Calculated properties

Crystal & Symmetry & Method & Result \\
\hline
Ni2 Ru1 Y3 & P4/mmm & MACE-MPA-0 (machine-learned potential) & lowest optical phonon at the zone centre (negative if imaginary) 56.22 cm⁻¹ \\
Ge1 Mg1 O6 Si1 Zn1 & Cm & rSCAN & mean electron effective mass 0.32 m_e \\